First-principles data

We ran PBEsol+D3 on In2Al3P2As3 (space group R3m) and found that its conduction-band effective mass is 0.36 m_0.
We ran GGA-PBE on GeSi5C6 (space group P3m1) (on the lattice of PbSi5C6) and found that its conduction-band effective mass is 0.46 m_0.
When Ba2ZrSnO6 (space group P4/mmm) is calculated with GGA-PBEsol, the conduction-band effective mass is 0.40 m_0.
We ran mBJ on LuAlSi2O7 (space group C2/c) and found that its conduction-band effective mass is 0.50 m_0.
When Li2ZnSnS4 (space group I-4) is calculated with r²SCAN, the conduction-band effective mass is 0.41 m_0.
We ran GGA-PBEsol on HfSi4C5 (space group R3m) and found that its conduction-band effective mass is 1.01 m_0.
When beta-NaFeO2-type zinc germanium nitride (strained +4.5% in shear between [001] and [010]) is calculated with GGA-PBE, the conduction-band effective mass is 0.19 m_0.
We ran LDA on ordered Sn0.125Si0.875C (space group Cm) (-3% axial strain in the [001] direction) and found that its conduction-band effective mass is 0.35 m_0.
When SnSi3C4 (space group Pmm2) is calculated with RPBE, the conduction-band effective mass is 0.30 m_0.
We ran GGA-PBEsol on RbFeZr2O6 (space group Amm2) (remark: not the ground state; doubtful) and found that its conduction-band effective mass is 4.49 m_0.
We ran optB88-vdW on SbI3Cl8 (space group P-1) (remark: doubtful) and found that its conduction-band effective mass is 2.03 m_0.
When titanium orthosilicate (TiSiO4) (space group P4_122) is calculated with r²SCAN (remark: doubtful), the conduction-band effective mass is 2.49 m_0.
When NaHNb2O6 (space group R3) is calculated with GGA-PBEsol, the conduction-band effective mass is 1.04 m_0.
We ran LDA on bismuth sodium titanate (NaBiTi2O6) (space group P4mm) (biaxially strained by +0.5% in the (001) plane) (remark: doubtful) and found that its conduction-band effective mass is 0.78 m_0.
We ran r2SCAN+rVV10 on Zn2SeTe (space group P3m1) and found that its conduction-band effective mass is 0.13 m_0.
We ran PBEsol+U on HfZrGe2O8 (space group P2) (same cell size and shape as HfZrTi2O8) and found that its conduction-band effective mass is 0.57 m_0.
When HfPt3S8 (space group C2/m) is calculated with GGA-PBEsol, the conduction-band effective mass is 0.47 m_0.
When CaSrSn2O6 (space group P4/mmm) (at a pressure of 4 GPa) is calculated with RPBE, the conduction-band effective mass is 0.22 m_0.
We ran MS2 on strontium metaantimonate (SrSb2O6) (space group P-31m) (same cell size and shape as SrBi2O6) and found that its conduction-band effective mass is 0.38 m_0.
We ran TPSS on cubic perovskite GeTiO3 and found that its conduction-band effective mass is 0.28 m_0.
When Sc4GaB2N7 (space group Cm) (same cell size and shape as Sc4InB2N7) is calculated with GGA-PBE (remark: doubtful), the conduction-band effective mass is 1.91 m_0.
When Rb4HCl3 (space group I4/mmm) is calculated with GGA-PBEsol, the conduction-band effective mass is 0.80 m_0.
We ran LDA on Ga2B2N3As (space group Pmm2) and found that its conduction-band effective mass is 0.28 m_0.
When Ga2InN3 (space group R3) is calculated with r²SCAN, the conduction-band effective mass is 0.12 m_0.
When ordered Bi2S1.5Te1.5 (space group Cm) (biaxially strained by +1.6% in the (100) plane) is calculated with LDA, the conduction-band effective mass is 0.37 m_0.
We ran GGA-PBEsol on MgCdZnTe3 (space group P3m1) (+1% biaxial strain in the (0001) plane, other dimensions held) and found that its conduction-band effective mass is 0.09 m_0.
When Al2ScInN4 (space group P2/m) (+2.4% uniaxial strain along [001], other dimensions held) is calculated with GGA-PBEsol, the conduction-band effective mass is 0.39 m_0.
When BaSrSn2S6 (space group Imm2) is calculated with r²SCAN (remark: doubtful: the gap is so narrow that the bands may be inverted), the conduction-band effective mass is 0.58 m_0.
When titanium dioxide (TiO2) (space group P4_2/nmc) (at a pressure of 4 GPa) is calculated with GGA-PBEsol, the conduction-band effective mass is 0.67 m_0. As measured, TiO2 (anatase, I41/amd) at ambient pressure has an electron mass of 1 m_e (smallest effective mass, slightly oxygen-deficient).
We ran MS2 on WS2 (space group P63/mmc) (+3.6% biaxial strain in the (0001) plane, other dimensions held) and found that its conduction-band effective mass is 0.42 m_0.
We ran GGA-PBEsol on Ca3PCl3 (space group Pm-3m) and found that its conduction-band effective mass is 0.42 m_0.
We ran WC on cubic double perovskite barium zinc tungstate (+1.2% axial strain in the [110] direction) (remark: doubtful) and found that its conduction-band effective mass is 1.40 m_0.